Crystal, Space group, System, Method, Remark, Result
Si4Ge3C, P3m1, -, PBE, doubtful: the cell and its end members may not have kept one structure, enthalpy of mixing ΔH_mix from the P63mc end members SiC and SiGe 332.6 meV atom⁻¹
ordered Ge0.5SiSn0.5C, "I-4m2, tetragonal", "bismuth atom occupying a tin lattice site, substituted fraction x = 1/5", r2SCAN, -, "unit cell dimension a 3.520 angstrom; c lattice constant 15.17 angstrom; doped-site bond distance d_avg, averaged over the 4 nearest neighbours 2.287 angstrom; ΔV_atom/V_atom 1.419 %"
gamma-CuTi-type ZrAg, -, "(110) face, thickness t = 7.3 Å", LDA, -, mean density of states in a window of roughly ±0.2 eV centred on E_F 0.953 states/eV per atom
anti-rutile Ti2N, -, "neutral vacant titanium site, 24-atom supercell, Ti-rich conditions", vdW-DF, doubtful: it includes the strain energy of another functional's geometry, energy of formation 3.13 eV
L11 CuNi, -, "(11-20) face, thickness t = 7.4 Å", r2SCAN, doubtful: it includes the strain energy of another functional's geometry, E_surf 2.29 J/m2
HfSnSe4, "P2/m, monoclinic", "atomically thin sheet, layer count 2", LDA, -, electron work function 6.07 eV
MnSi2, I4/mcm, "(101) surface, 3.6 Å film", r2SCAN, doubtful, calculated band gap 0.00 eV
B3P2As, Imm2, "Te substituting for As, 1 in 5", PBEsol, doubtful, substitution energy E_sub 2.41 eV
FeCo2Pt3, P4/mmm, -, PBEsol, -, unit cell dimension a 2.663 angstrom; c lattice constant 11.06 angstrom; density 16.06 g cm⁻³; average nearest-neighbour interatomic distance 2.631 angstrom; minimum interatomic distance 2.624 angstrom
InGaAlP3, "Imm2, orthorhombic", "(010) face, thickness t = 7.9 Å", BLYP+D3, -, valence band maximum below the vacuum level 4.94 eV
InI, "Cmcm, orthorhombic", "(010) face, thickness t = 18.6 Å", LDA, -, E_vac − E_CBM 3.64 eV
ZrTiSeS5, Pm, -, LDA, doubtful, conduction-band effective mass 0.74 m₀